With rev-vdW-DF2, we obtain for PbH₃F (#62) a calculated electronic band gap of 4.16 eV.